Simulation summary

According to r²SCAN, an antimony dopant on an indium site in delafossite copper indium oxide in R-3m (1 in 7) (remark: doubtful: two programs disagree under PBEsol) has a ⟨d⟩ from the doped site to its 6 NNs of 2.269 Å. According to HSE, Br substituting for Fe (site 2 of 2) in 6H-BaFeO3 in P63/mmc (1 in 6) (remark: doubtful: the cell isn't fully relaxed) has an energy of substitution of 4.88 eV. According to GGA-PBEsol, a neutral Ga vacancy (next to 3 Au and 7 Cu) in Au3Cu7Ga4 in P-1 (28-atom cell) has an electronic density of states near the Fermi level (within about 0.4 eV) of 0.313 states/eV per atom. According to HSE, a two-dimensional crystal of Y2GeCl2 has a valence band maximum below the vacuum level of 4.53 eV. According to r2SCAN+D3(BJ), Sr2TeBr2 in R-3m has a heat of formation of -2.36 eV/atom. At the r2SCAN+D3(BJ) level, a bromine dopant on a tellurium site (site 3 of 3) in Ag3VTe4 in Pmn2_1 (1 in 16) (remark: doubtful: it includes the strain energy of another functional's geometry) shows an energy of substitution of -1.06 eV. According to r²SCAN, a selenium dopant on a sulfur site (site 2 of 5) in In2SnS5 in P1 (1 in 20) has an energy of substitution of 0.07 eV. At the HSE12s level, Sb substituting for Se in Ba3InSe4Br in Fmmm (1 in 16) shows a calculated max. energy gap near E_F of 1.109 eV, a calculated ε(lowest unoccupied) − ε(highest occupied) of 1.109 eV, a M_tot per cell of 1 μB and a maximum site-projected spin moment of 0.291 μB. At the PET-MAD-S 1.6 (machine-learned potential) level, the (010) VW2GeSi5 surface in Fmm2 (20.4 Å film) shows a surface energy σ of 2.36 J m-2. At the r²SCAN level, Pd substituting for Cu in MgCu2SiSe4 in Pmn21 (1 in 8) shows a unit-cell parameter a of 7.910 Å, a unit-cell parameter b of 6.843 Å, a unit-cell parameter c of 6.539 Å, a ⟨d⟩ from the doped site to its 4 NNs of 2.551 Å and an atomic volume change ΔΩ/Ω_0 of 0.699 %. At the HSE level, the (11-20) In2Ga2N3As surface in R3m (5.3 Å film) (remark: doubtful: this k-mesh is coarse for a metal) shows an electron affinity (EA) of 4.39 eV. At the PET-OMat-S (machine-learned potential) level, InAl4P2As3 in Cm shows a volume of 23.4 A^3/atom.